Simulation summary

At the HISS level, the Lu_{Hf}-Lu_{Hf} associate in monoclinic HfO₂ (net spin 1 μB at charge -1 and 0 μB at charge -2, in a metastable form at charge -1) (remark: one charge is never the lowest (negative U); the pair isn't bound at some charges; the host also self-traps holes; such values missed their lab check) shows a vertical photoionization energy for hole emission from charge state -1 of 2.70 eV.